| Crystal | System | Theory | Remark | a<sub>iso</sub>(¹¹⁵In) [MHz] | ¹¹⁵In hyperfine coupling tensor principal component (smallest in magnitude) [MHz] | Principal value of A(¹¹⁵In) with the second-largest magnitude [MHz] | Principal ¹¹⁵In hyperfine coupling constant of greatest magnitude [MHz] |
|---|---|---|---|---|---|---|---|
| low-density amorphous InGaZnO<sub>4</sub> (5.24 g/cm³) | In atom (neighbours O at 2.06, 2.13, 2.17, 2.18, 2.28 and 2.42 Å; nearest metal In at 3.28 Å; 4.45 Å from the defect) at an O vacancy (charge +1; the missing O was bonded to 2 In and 2 Zn; nearest metals In at 1.8 Å, In at 2.1 Å, Zn at 2.2 Å, Zn at 2.3 Å and Ga at 3.4 Å) | LAK on r²SCAN geometries | not checked against measurements; a learned potential made the glass; the isotropic part lacks core polarization; this form is never the stable one in HSE06 | 50.4 | 47.6 | 48.1 | 55.4 |